CaBe2Ge2-type Ni2PrAs2, (112) slab by RPBE (remark: on (112), nearest to Ni) => RPBE energy barrier for CO2 dissociation from the molecularly adsorbed state 1.31 eV, activation barrier Ea for dissociating gaseous CO2 on the surface, calculated with the RPBE functional 0.73 eV, E_ads(dissociated CO2, adjacent fragments, RPBE) 0.18 eV, transition-state energy ETS for dissociative adsorption of CO2 with the RPBE functional 0.73 eV
orthorhombic Cu7V10Mg (Amm2, No. 38), (001) slab by RPBE (remark: on the MgCu side of (001), C next to Cu, O to Mg) => RPBE energy barrier for CO2 dissociation from the molecularly adsorbed state 0.91 eV, transition-state energy ETS for dissociative adsorption of CO2 with the RPBE functional 0.20 eV